Computed values

formula  system  method  remark  reduction of the lattice thermal conductivity at 300 K [%]  added thermal resistivity at 300 K [m K/kW]
zinc-blende SiC  In incorporated on the Si sublattice (In_Si), N_defect = 1e20 cm^-3, charge state -1, free-carrier scattering omitted  r2SCAN + T-matrix and Boltzmann transport  this method missed its lab check on dopants that give free carriers; the defect's scattering is probably a little low; may not be converged in the phonon mesh  58  2.8